Task: estimate the r²SCAN result for TiGeF8 (R-3).
Answer: density 3.56 g/cm³, energy above competing phases 28 meV/atom and cohesive energy 4.57 eV/atom

Q: What does r2SCAN+rVV10 give for TeSe2 (#40)?
A: The density is 4.70 g/cm³, the energy above competing phases is 52 meV/atom and the cohesive energy is 2.60 eV/atom.

Task: estimate the GGA-PBEsol result for Mn9FeZnAl4B10 (Amm2).
Answer: density 6.23 g/cm³, energy above competing phases 17 meV/atom and states at Fermi level 0.39 per eV per atom

Q: What does r2SCAN+rVV10 give for TiVMoSe5 (P21/m)?
A: The density is 6.06 g/cm³, the energy above competing phases is 43 meV/atom, the cohesive energy is 4.68 eV/atom and the states at Fermi level is 0.29 per eV per atom.

Q: What does r²SCAN give for ordered K0.875Li0.125Si (#205)?
A: The density is 1.72 g/cm³, the energy above competing phases is -16 meV/atom and the cohesive energy is 2.98 eV/atom.

Q: What does r²SCAN give for MoHf2MnN2 (#99)?
A: The density is 11.76 g/cm³, the energy above competing phases is 107 meV/atom, the cohesive energy is 6.39 eV/atom and the states at Fermi level is 0.60 per eV per atom.

Task: estimate the r²SCAN result for MgCuGe3N5 (#9).
Answer: density 5.50 g/cm³, energy above competing phases 73 meV/atom and cohesive energy 4.42 eV/atom

Task: estimate the r2SCAN+U result for FeMnF6 (#15).
Answer: density 3.70 g/cm³

Q: What does r²SCAN give for VAg2LiO4 (#121)?
A: The density is 5.33 g/cm³, the energy above competing phases is 30 meV/atom and the cohesive energy is 4.58 eV/atom.

Task: estimate the LDA result for AlMn3V2 (#164).
Answer: density 7.20 g/cm³ and states at Fermi level 0.94 per eV per atom

Task: estimate the r²SCAN result for Sn2InCa2 (#128).
Answer: density 4.98 g/cm³, energy above competing phases 42 meV/atom, cohesive energy 3.20 eV/atom and states at Fermi level 0.24 per eV per atom

Task: estimate the r2SCAN+rVV10 result for CrKSe2 (#166).
Answer: density 4.47 g/cm³, energy above competing phases -63 meV/atom and cohesive energy 3.65 eV/atom

Q: What does r²SCAN give for In3Sr2N2 (#12)?
A: The density is 5.89 g/cm³, the energy above competing phases is 228 meV/atom, the cohesive energy is 3.25 eV/atom and the states at Fermi level is 0.21 per eV per atom.

Q: What does GGA-PBEsol give for Os2IrO6 (#136)?
A: The density is 11.72 g/cm³, the energy above competing phases is -2 meV/atom and the states at Fermi level is 0.54 per eV per atom.

Measurements on ZnTi1.5O4 (alloy, spinel, Fd-3m) find a density of 4.52 g/cm³ (X-ray density).
Q: What does r²SCAN give for Ti3Zn2O8 (#4)?
A: The density is 3.46 g/cm³, the energy above competing phases is 164 meV/atom and the cohesive energy is 5.71 eV/atom.

Q: What does r2SCAN+rVV10 give for RuYClO6 (#7)?
A: The density is 4.07 g/cm³, the energy above competing phases is 74 meV/atom, the cohesive energy is 4.80 eV/atom and the states at Fermi level is 0.13 per eV per atom.

Task: estimate the r²SCAN result for W2InYN6 (#146).
Answer: density 8.94 g/cm³, energy above competing phases 103 meV/atom and cohesive energy 5.79 eV/atom

Task: estimate the r²SCAN result for Ca3TiO5 (Pnma).
Answer: density 3.09 g/cm³, energy above competing phases 36 meV/atom and cohesive energy 6.11 eV/atom

Task: estimate the r²SCAN result for In2SiO5 (#2).
Answer: density 5.71 g/cm³, energy above competing phases 29 meV/atom and cohesive energy 5.23 eV/atom

Task: estimate the r2SCAN+U result for MnYSr2O5 (#51).
Answer: density 5.29 g/cm³ and energy above competing phases 120 meV/atom

Task: estimate the r²SCAN result for zinc-blende Ge0.5Si0.5 (#216) (no spin).
Answer: density 3.92 g/cm³ and cohesive energy 4.26 eV/atom

Q: What does r²SCAN give for Zr2SiN4 (#227)?
A: The density is 5.36 g/cm³, the energy above competing phases is 314 meV/atom, the cohesive energy is 6.35 eV/atom and the states at Fermi level is 0.16 per eV per atom.

Task: estimate the r2SCAN+rVV10 result for Ni2GeTe5 (#6).
Answer: density 7.13 g/cm³, energy above competing phases 36 meV/atom, cohesive energy 3.47 eV/atom and states at Fermi level 0.46 per eV per atom

Q: What does r²SCAN give for CoCrLuSi2 (#129)?
A: The density is 7.58 g/cm³, the energy above competing phases is 9 meV/atom, the cohesive energy is 5.00 eV/atom and the states at Fermi level is 0.29 per eV per atom.

Task: estimate the r2SCAN+rVV10 result for Ti2SeS2 (#139).
Answer: density 4.26 g/cm³, energy above competing phases 201 meV/atom, cohesive energy 5.11 eV/atom and states at Fermi level 0.59 per eV per atom

Task: estimate the r²SCAN result for Ti2CoSe4 (#12).
Answer: density 5.88 g/cm³, energy above competing phases 25 meV/atom, cohesive energy 4.55 eV/atom and states at Fermi level 0.46 per eV per atom

Task: estimate the r²SCAN result for AuTlSe2 (#127).
Answer: density 8.36 g/cm³, cohesive energy 2.91 eV/atom and states at Fermi level 0.038 per eV per atom

Experimentally, Be3N2 (Ia-3) has a density of 2.71 g/cm³ (printed as specific gravity).
Task: estimate the r²SCAN result for triberyllium dinitride (Be3N2) (#230).
Answer: density 2.76 g/cm³, energy above competing phases 756 meV/atom and cohesive energy 4.66 eV/atom

Task: estimate the r2SCAN+rVV10 result for Al2BiO5 (#4).
Answer: density 5.39 g/cm³, energy above competing phases 174 meV/atom and cohesive energy 5.41 eV/atom

Q: What does r²SCAN give for TiCr2Ir3 (I41/amd)?
A: The density is 14.34 g/cm³, the energy above competing phases is 125 meV/atom, the cohesive energy is 5.90 eV/atom and the states at Fermi level is 0.81 per eV per atom.

Task: estimate the r²SCAN result for Ni2MoSi2 (#11).
Answer: density 7.16 g/cm³, energy above competing phases 84 meV/atom, cohesive energy 5.28 eV/atom and states at Fermi level 0.53 per eV per atom

Q: What does r²SCAN give for K4BN2Cl (Cmmm)?
A: The density is 2.12 g/cm³, the energy above competing phases is 72 meV/atom and the cohesive energy is 3.47 eV/atom.